First-principles data

Formula & Space group & System & Method & Remark & Electron affinity [eV] & experiment \\
\hline
molybdite (MoO3) & - & nanosheet, 1 layer & optB88-vdW & - & 7.05 & MoO3 (Pnma): electron affinity = 6.4 eV \\
Ruddlesden-Popper Ba2PbO4(001) & I4/mmm & 6.6 Å film & GGA-PBEsol & - & 2.22 & - \\
MgGeN2 & P3m1 & (11-20) surface, 8.0 Å film & GGA-PBEsol & - & 4.17 & - \\
H2MnO2 & - & neutral O vacancy defect (Vac_O) in a sheet, 35-atom cell & r²SCAN+rVV10 & not the ground state; doubtful & 1.40 & - \\
GaAlB2N4(11-20) & P3m1 & 4.3 Å film & optB88-vdW & - & 3.76 & - \\
Ta2O5(010) & Pmmn & 19.5 Å film & GGA-PBE & - & 4.59 & Ta2O5 (phase not stated): electron affinity = 3.3 eV \\
open-framework Si (Si24) & Cmcm & (001) slab, 19.1 Å film, hydrogen-capped & GGA-PBEsol & - & 3.93 & - \\
rutile GeO2(001) & P42/mnm & 7.2 Å film & HSE & - & 6.05 & - \\
AlN(10-10) & - & 13.6 Å film & r²SCAN & - & 2.72 & AlN (P63mc): electron affinity = 1.9 eV \\
W2Se3S & Cm & sheet, 2 layers & HSE06@PBE & doubtful & 3.76 & - \\
ordered Ga0.2Al0.8As(100) & I-4 & 4.5 Å film & PBE+D3 & - & 4.56 & - \\
YScInN3(110) & I4mm & 7.1 Å film & GGA-PBE & - & 2.94 & - \\
Sb2Te3 & - & sheet & PBE+D3 & - & 4.13 & - \\
GaAlN2 & P3m1 & (11-20) surface, 7.9 Å film & GGA-PBE & - & 3.49 & - \\
ordered Hg0.5Zn0.5F2(100) & Cmmm & 10.5 Å film & DFT-LDA & - & 6.65 & - \\
Pb6SeS5 & C2/m & (010) surface, 19.2 Å film & r²SCAN & - & 3.98 & - \\
brookite TiO2(010) & Pbca & 9.2 Å film & GGA-PBEsol & - & 5.31 & TiO2 (phase not stated): electron affinity = 4.1 eV (from conduction band minimum versus vacuum) \\
CdSnPSb(11-20) & R3m & 8.7 Å film & PBE+D3 & - & 4.42 & - \\
R-MnO2(001) & - & 9.2 Å film & GGA-PBE & not the ground state & 6.10 & MnO2 (β, P42/mnm): electron affinity = 5.29 eV (pyrolytic, high vacuum after heat treatment) \\
HfSiC2(11-20) & R3m & 9.9 Å film & HSE06@PBE & - & 2.64 & - \\
wurtzite LiCl(11-20) & - & 5.9 Å film & PBE+D3(BJ) & - & 1.66 & - \\
Bi2Te3 & R-3m & nanosheet, 3 layers & PBE+D4 & - & 3.76 & Bi2Te3 (R-3m): electron affinity = 5.2 eV \\
ordered Sn0.5Si0.5O2(010) & P21212 & 7.4 Å film & WC & - & 5.29 & - \\
GeSi2N4 & P21/m & (010) surface, 7.4 Å film & PBE0@PBE & - & 4.10 & - \\